DFT results

1. Sc6As2PS3 (C2/m, no. 12): DFT (PBEsol) (remark: without LO-TO splitting) highest-frequency Γ mode without LO–TO splitting 341 1/cm